According to MACE-MPA-0 (machine-learned potential), Zr<sub>4</sub>LiC<sub>2</sub>Bi [P-6m2, no. 187] has a lowest optical phonon at the zone centre (negative if imaginary) of 46.96 cm⁻¹.